vdW-DF gives CH4 in I-43m (remark: without LO-TO splitting) an ω$_{max}$(Γ) of 3029 cm^-1.

PET-OMat-S (machine-learned potential) gives Y$_2$CoFeCSi$_2$ in Cm (remark: without LO-TO splitting) an ω$_{max}$(Γ) of 870 cm^-1.

MACE-MPA-0 (machine-learned potential) predicts that Mo$_2$CuCo$_5$ in Amm2 (remark: without LO-TO splitting) has an ω$_{max}$(Γ) of 258 cm^-1.

MACE-MPA-0 (machine-learned potential) gives Ta$_3$Ru$_4$Cu in Pmmm (remark: without LO-TO splitting) an ω$_{max}$(Γ) of 226 cm^-1.

DFT-PBEsol predicts that Cu2CeSi2 in I4/mmm (remark: without LO-TO splitting) has an ω$_{max}$(Γ) of 438 cm^-1.

SevenNet-l3i5 (machine-learned potential) predicts that Fe$_3$Pt$_2$Co$_5$ in P4/mmm (remark: without LO-TO splitting) has an ω$_{max}$(Γ) of 322 cm^-1.

rVV10 predicts that C$_4$H$_{10}$N$_4$Se$_2$ in P2$_1$/c (remark: without LO-TO splitting) has an ω$_{max}$(Γ) of 3381 cm^-1.

PET-OMAD-S+D3(BJ) (machine-learned potential) predicts that C$_{10}$H$_6$O$_6$ in C2/c (6 GPa) (remark: without LO-TO splitting) has an ω$_{max}$(Γ) of 3259 cm^-1.

PET-OMat-S (machine-learned potential) predicts that Ni$_3$PdPt$_4$Pb$_4$ in I4mm (remark: without LO-TO splitting) has an ω$_{max}$(Γ) of 185 cm^-1.

DFT-PBEsol predicts that Mg2Cd3ZnO6 in P2/m (remark: without LO-TO splitting) has an ω$_{max}$(Γ) of 526 cm^-1.

MACE-MPA-0 (machine-learned potential) predicts that Ti$_2$Rh$_2$In in P4/mbm (remark: without LO-TO splitting) has an ω$_{max}$(Γ) of 276 cm^-1.

DFT-PBEsol predicts that Ce$_2$TiO$_6$ in P$\bar{3}$m1 (remark: without LO-TO splitting) has an ω$_{max}$(Γ) of 592 cm^-1.

DFT-HSE06 predicts that USnS in P4/nmm (remark: doubtful: the cells may be in different spin or electronic states, so their differences needn't come from the stated change; without LO-TO splitting) has an ω$_{max}$(Γ) of 241 cm^-1.

PET-OMAD-S (machine-learned potential) gives Cs$_2$TlI$_3$ in Immm (remark: without LO-TO splitting) an ω$_{max}$(Γ) of 78 cm^-1.

DFT-PBEsol predicts that MgB$_2$Te$_4$ in I4/m (remark: without LO-TO splitting) has an ω$_{max}$(Γ) of 632 cm^-1.

SevenNet-l3i5 (machine-learned potential) gives Eu2PtCuAl4 in Amm2 (remark: without LO-TO splitting) an ω$_{max}$(Γ) of 298 cm^-1.